Calculated properties

N on O's site near the interface of amorphous Al2O3 on amorphous In3GaZn2O8 (0.1 Å into the amorphous In3GaZn2O8 from interface 1, at a site bonded to 1 Al + 1 Ga + 1 In, Fermi level at the VBM of amorphous In3GaZn2O8, against N2 molecules and O2 molecules) was studied in HISS (remark: one site in one model; includes a wider rearrangement of the stack; not converged with the cell's size; an unsure charge correction; its depth differs with its charge; not checked against measurements), where its formation energy (charge +4) equals -5.71 eV.
Within optB88-vdW//rev-vdW-DF2, the CF/Rh(100) adsorption system (remark: the same calculation in rev-vdW-DF2 missed its lab check) is found to have a formation energy (against CH4(g), HF(g) and H2(g)) of 0.96 eV.
Hf(NH3)Cp2 adsorbed on Hf/N-terminated HfN(100) was studied in r2SCAN+rVV10//rev-vdW-DF2 (remark: the same calculation in rev-vdW-DF2 missed its lab check; some starts fell apart, so it may be short-lived), where its formation energy (against Hf(s), CH4(g), NH3(g) and H2(g)) equals 8.83 eV.
CH2N adsorbed on Al/Cu-terminated η2-CuAl (001) (b < c < a axis convention) was studied in rev-vdW-DF2 (remark: this method missed its lab check), where its formation energy (against CH4(g), NH3(g) and H2(g)) equals 1.00 eV.
Within r2SCAN, interstitial H near the Al2O3/In-terminated InP(001) interface (4.4 Å into the amorphous Al2O3 from interface 1, the upper cation-terminated (001) face of InP against Al2O3, bonded to 1 O at charge +1, bonded to 2 Al at charge -1, Fermi level at the VBM of InP, against H2 molecules) (remark: one site in one model; not checked against measurements) is found to have a formation energy (charge 0) of 2.21 eV and a formation energy (charge -1) of 2.55 eV.
O-vacancy defect near the interface of an amorphous ZrO2 film on amorphous Al2O3 (3.2 Å into the amorphous ZrO2 from interface 1, at a site bonded to 3 Zr, Fermi level at the VBM of amorphous ZrO2, against O2 molecules) was studied in HSE06 (remark: one site in one model; not checked against measurements), where its formation energy (charge +1) equals 1.37 eV and its formation energy (charge 0) equals 5.72 eV.
interstitial O near the interface of SiO2 on the polar faces of 4H-SiC (4.6 Å into the 4H-SiC from interface 1, the Si face, (0001), of 4H-SiC against SiO2, bonded to 1 C + 1 Si at charge 0, bonded to 3 Si at charge -2, Fermi level at the VBM of 4H-SiC, against O2 molecules) was studied in HISS (remark: one site in one model; a charge may be bound only by the small cell; not checked against measurements), where its formation energy (charge -1) equals 4.27 eV.
interstitial H near the Al2O3/As-terminated GaAs(001) interface (3.5 Å into the amorphous Al2O3 from interface 2, the lower As-terminated (001) face of GaAs against Al2O3, bonded to 1 O at charge +1, bonded to 1 Al at charge -1, Fermi level at the VBM of GaAs, against H2 molecules) was studied in r2SCAN (remark: one site in one model; not checked against measurements), where its formation energy (charge +1) equals 1.05 eV.